First-principles data

HSE06-D3(BJ)//r2SCAN+rVV10 with a CCSD(T) cluster correction run on (10-10) face of α-quartz SiO2 carrying 7.6 vicinal silanol groups per nm², etch step (*O)3Si(OH) + HF(g) + HF(g) → (*O)2SiF(OH) + *OH + HF(g) (HF breaking the Si-O back bond, with a second HF as the proton's relay), 1.31 nm² slab model (remark: r2SCAN+rVV10 missed its lab check on barriers; a better way to the gas may need less) finished: overall energy barrier (largest increase from any state to a subsequent one, including desorption) = 2.63 eV